Computed values

DFT (PBEsol) run on cubic strontium tungsten fluoride SrWF6 (Fm-3m), initial space group I4/m finished: E − E(P312) = -23.48 meV atom⁻¹